First-principles data

HSE06 gives tetragonal Ag2CuSbTe4 in I-42m, #121 a c33 of 56.77 GPa, a c44 of 21.31 GPa, a Poisson's ratio νH in the Hill approximation of 0.335, a polycrystalline longitudinal elastic wave velocity vl of 3.216 km s⁻¹, a polycrystalline shear wave velocity of 1.602 km s⁻¹ and an elastic Debye temperature θD of 169.3 K.
HSE06 gives tetragonal Al4NP2As in P-4m2, #115 a c33 of 130.2 GPa, a c44 of 67.62 GPa, a Poisson's ratio νH in the Hill approximation of 0.270, a Vickers hardness predicted by an empirical model of 8.404 GPa, a polycrystalline longitudinal elastic wave velocity vl of 7.660 km s⁻¹ and a polycrystalline shear wave velocity of 4.299 km s⁻¹.
PBEsol predicts that LaTi2PdRh in I4mm has a c33 of 148.1 GPa, a c44 of 26.15 GPa, a Poisson's ratio νH in the Hill approximation of 0.366, a polycrystalline longitudinal elastic wave velocity vl of 4.667 km s⁻¹, a polycrystalline shear wave velocity of 2.143 km s⁻¹ and an elastic Debye temperature θD of 266.0 K.
HISS gives tetragonal BaSr2In in I4/mmm, #139 a c33 of 19.17 GPa, a c44 of 13.04 GPa, a Poisson's ratio νH in the Hill approximation of 0.230, a polycrystalline longitudinal elastic wave velocity vl of 2.814 km s⁻¹, a polycrystalline shear wave velocity of 1.666 km s⁻¹ and an elastic Debye temperature θD of 151.1 K.